Computed values

crystal, space group, method, result
monoclinic Cs2GeSe3, "C2/m, no. 12", r²SCAN+rVV10, ∂E_g/∂p 20.8 meV/GPa; theoretical band gap volume deformation potential -0.30 eV; theoretical derivative of the smallest direct gap with respect to ln V -0.73 eV; bulk modulus of elasticity 14.7 GPa
monoclinic Ba2YAg5Se6, "C2/m, no. 12", r²SCAN+rVV10, E_form -1.18 eV per atom